[r2SCAN+U and HSE06] MgFeGaO₄ in Imma: highest LO frequency of the IR-active modes = 700 cm-1
[r2SCAN and HSE06] perovskite potassium copper fluoride in I4/mcm: highest LO frequency of the IR-active modes = 565 cm-1
[r2SCAN and PBEsol+U] Heusler Fe₂CrSi: highest LO frequency of the IR-active modes = 457 cm-1
[r²SCAN] La₂InSbO₇ in Imma: highest LO frequency of the IR-active modes = 688 cm-1
[r2SCAN and r2SCAN+rVV10] SrYAgTe₂Se in Cmcm: highest LO frequency of the IR-active modes = 197 cm-1
[r²SCAN] Sr₃BiRhO₆ in R3̄c: highest LO frequency of the IR-active modes = 560 cm-1
[r²SCAN] silver copper sulfide in Pnma: highest LO frequency of the IR-active modes = 337 cm-1
[r²SCAN] Bi4Ti3O12 in Pc: highest LO frequency of the IR-active modes = 864 cm-1
[r²SCAN] lanthanum fluorosulfide in P4/nmm: highest LO frequency of the IR-active modes = 395 cm-1
[r2SCAN+U and HSE06] SrMn₂(P₂O₇)₂ in P1̄: highest LO frequency of the IR-active modes = 1262 cm-1
[r²SCAN] Cs₃Ga₂F₉ in P6₃/mmc: highest LO frequency of the IR-active modes = 573 cm-1
[r²SCAN] La₂AgGaS₅ in Cmc2₁: highest LO frequency of the IR-active modes = 375 cm-1